{"formula": "wurtzite AlN", "sg": "P63mc, hexagonal", "case": "S on the N site paired with Zr on the Al site, charge -1, spin 1/2, about C1 symmetry, nucleus: Al with 4 N at 1.83 to 1.91 Å, 3.12 Å from the atom with the most spin", "xc": "r²SCAN on HSE06 geometries", "remark": "the ground state is unsure; the isotropic part lacks core polarization", "isotropic component of the aluminum-27 hyperfine interaction [MHz]": 10.4, "b(²⁷Al) = (A∥ − A_iso)/2 [MHz]": 1.05}
{"formula": "alpha-Al2O3", "sg": "R-3c, rhombohedral", "case": "C on the Al site paired with C on the Al site, charge +3, spin 1/2, about C1 symmetry, nucleus: Al with 5 O at 1.82 to 1.99 Å, 1.99 Å from the atom with the most spin", "xc": "PBEsol on HSE06 geometries", "remark": "the isotropic part lacks core polarization", "isotropic component of the aluminum-27 hyperfine interaction [MHz]": -11.7, "b(²⁷Al) = (A∥ − A_iso)/2 [MHz]": 0.59}